DFT results

At the r2SCAN level, Rh2CuIn (P4/mmm) (no spin) shows a formation energy of -0.2 eV per atom. At the HSE06 level, Tl2MoSiF6 (#225) shows a formation energy of -2.0 eV per atom. At the PBEsol, quasi-harmonic to first order level, Li5Cu3S4 (Pm) shows a mean linear thermal expansion at 300 K by PBEsol of 25.9 10⁻⁶/K, a mean Grüneisen parameter at 300 K by PBEsol of 1.83 and a thermal pressure coefficient at 300 K by PBEsol of 5.01 MPa/K. At the PBE level, silver metavanadate (#5) shows a density of 2.58 g/cm³, an energy above competing phases of 29 meV/atom and a cohesive energy of 5.12 eV/atom. When AgVO3 (orthorhombic) is measured, the density is 5200 kg/m³. According to PBEsol+DMFT at 600 K, MnZnSi2As4 (#82) (double counting: following, kelvin: 600) has a magnetic ions' share of the states at the poorer edge of that gap of 5 %. At the r2SCAN level, TaMn4Co10Ge5 (#87) shows a density of 9.48 g/cm³, an energy above competing phases of 12 meV/atom, a cohesive energy of 4.65 eV/atom and a states at Fermi level of 0.24 per eV per atom. At the HSE06 level, LuPtI (R-3m) shows a calculated band gap of 0.7 eV. According to r2SCAN, Zr2V3Ir (#194) has a density of 8.85 g/cm³, a cohesive energy of 5.87 eV/atom and a states at Fermi level of 0.76 per eV per atom. At the HSE06 level, BiGaO3 (R3c) shows a calculated band gap of 4.3 eV. According to r2SCAN+rVV10, PtPoO4 (Pbcn) has a formation energy of -0.9 eV per atom. At the r2SCAN+U level, AgVCl3 (R-3) shows a volume of 22 Å³ per atom. According to r2SCAN, KLi2Bi (#59) has a density of 3.74 g/cm³, an energy above competing phases of -19 meV/atom and a cohesive energy of 2.18 eV/atom. At the r2SCAN+rVV10 level, TlBiKrO2 (#63) shows a formation energy of -0.9 eV per atom. At the PBE level, ReMn3 (#223) shows a shear modulus of 93 GPa and a Young's modulus of 242 GPa. According to r2SCAN+rVV10, potassium hydrogen carbonate (#2) has a calculated least direct gap of 6.08 eV. According to r2SCAN+U, CsCrF3 (#152) has a calculated least direct gap of 2.02 eV. At the PBE level, Ta3PdS (#129) shows a formation energy of -0.5 eV per atom. According to r2SCAN, osarsite (OsAsS) (P21/c) has a density of 9.91 g/cm³, an energy above competing phases of 85 meV/atom and a cohesive energy of 5.00 eV/atom. In experiments on it, the density is 10.07 g/cm³ (arsenopyrite type, 298 K, X-ray density). At the HSE06 level, lithium cyanide (#59) shows a calculated least direct gap of 6.56 eV and a density of 1.51 g/cm³. As measured, LiCN (orthorhombic, Pnma) has a density of 1.0755 g/cm³. According to r2SCAN+U, Ca4MnO5 (#166) has a calculated least direct gap of 3.27 eV. At the r2SCANh level, Cu3BS3 (#36) shows a volume of 15 Å³ per atom. At the PBE level, Ti2MoAl (Fm-3m) shows a net magnetic moment of 0.0 μB per atom. At the HSE06 level, BaCuScTe3 (#63) shows a calculated band gap of 0.9 eV. At the r2SCAN level, CoBe2B2 (Immm) shows a volume of 7 Å³ per atom. According to r2SCAN+rVV10, 1T-PdSe2 (P-3m1) has a formation energy of -0.3 eV per atom. At the r2SCAN level, Ag3Al (Pm-3m) shows a formation energy of 0.0 eV per atom. According to r2SCAN, Gd2Hf5B10C3 (Cmmm) has a formation energy of -0.8 eV per atom. According to r2SCAN, Ca2Ag (#62) has a calculated band gap of 0.0 eV. According to r2SCAN+rVV10, Yb2LuCuSe4 (Cmc21) has a density of 8.22 g/cm³, an energy above competing phases of 66 meV/atom, a cohesive energy of 4.81 eV/atom and a states at Fermi level of 0.21 per eV per atom. At the r2SCAN level, Li7Ca2CuN4 (Imm2) shows a density of 2.33 g/cm³, an energy above competing phases of 16 meV/atom and a cohesive energy of 3.30 eV/atom. At the PBE0 level, cubic KCdF3 (Pm-3m) shows a calculated least direct gap of 7.71 eV, a density of 4.03 g/cm³ and an energy above competing phases of 24 meV/atom. At the PBE level, Zr2FeOs3 (R-3m) shows a net magnetic moment of 0.2 μB per atom.